Computed values

the 3C polytype of SiC (F-43m) with tellurium substituting for 3.7% of the carbon at a dopant density of 1.8×10²¹ cm⁻³ (periodic neutral impurities, r2SCAN lattice of the undoped host, spin-orbit coupling neglected) was studied in HSE06 on r²SCAN geometries (remark: not checked against measurements), where its mean energy of the Te p level in the valence band (above the valence band edge) equals -0.24 eV, its bottom of the Te p level in the valence band (above the valence band edge) equals -0.24 eV, its top of the Te p level in the valence band (above the valence band edge) equals -0.24 eV, its filling of the Te p level in the valence band equals 100 % and its share on Te of the Te p level in the valence band equals 26 %.
Within LAK on r²SCAN geometries, the 3C polytype of SiC (F-43m) with tellurium substituting for 6.25% of the carbon at a dopant density of 3.0×10²¹ cm⁻³ (periodic neutral impurities, r2SCAN lattice of the undoped host, spin-orbit coupling neglected) (remark: not checked against measurements) is found to have a mean energy of the Te p level in the valence band (above the valence band edge) of -0.83 eV, a bottom of the Te p level in the valence band (above the valence band edge) of -1.13 eV, a top of the Te p level in the valence band (above the valence band edge) of -0.33 eV, a filling of the Te p level in the valence band of 100 % and a share on Te of the Te p level in the valence band of 28 %.